Formula; System; Theory; Remark; Result
H/Si0.5Ge0.5(100)-(2×1) (two H per dimer, one on each atom); reaction Si-H* + SiMe3(NMe2) → Si-SiMe3* + HNMe2 (SiMe3(NMe2) = (dimethylamino)trimethylsilane), slab cell with a surface area of 1.22 nm²; optB88-vdW//r2SCAN+rVV10; "not checked against measurements; one random arrangement of the alloy"; "ΔE, separated reactants → adsorbed products -0.39 eV; reaction energy between isolated reactants and isolated products 0.00 eV; reaction energy for desorption of the gaseous product 0.39 eV"
the gas-phase dissociative ionization e⁻ + Mo(NtBu)2H → Mo(NtBu)2 + H⁺ + 2 e⁻; -; ωB97M-V//ωB97X-D3(BJ); "not checked against measurements; a ground state's spin is unsure"; Eth (thermochemical, 0 K) 16.59 eV
acac loss from adsorbed MoO2(acac), giving MoO2* + acac*, on Mo(110); acac: acetylacetonate; optB88-vdW//rev-vdW-DF2; this method puts whole depositions too far uphill; energy change of the surface reaction, each species adsorbed on its own -0.49 eV
reaction Ir(CH3C(O)CHC(CH2)O)(CO)2* → Ir(CO)2* + CH3C(O)CHC(CH2)O* on Si-terminated IrSi(011) (axes b < a < c); -; rev-vdW-DF2; "this method puts whole depositions too far uphill; a bond is so stretched that an adsorbate may be little more than its pieces"; energy change of the surface reaction, each species adsorbed on its own -1.35 eV